First-principles data

| crystal | symmetry | method | shear modulus (Hill average) [GPa] | Young's modulus (Hill average) [GPa] | highest zone-centre vibration of the computed cell [cm⁻¹] | energy of mixing from La2TeSeH2 and La2TeSeF2 in the P-6m2 structure [meV/atom] | Poisson's ratio (Hill average) | longitudinal speed of sound in a polycrystal [km/s] |
|---|---|---|---|---|---|---|---|---|
| La2TeSeHF | Imm2 | PET-MAD-S 1.6 (machine-learned potential) | 37.43 | 95.21 | 865.8 | 5.491 | 0.272 | 4.369 |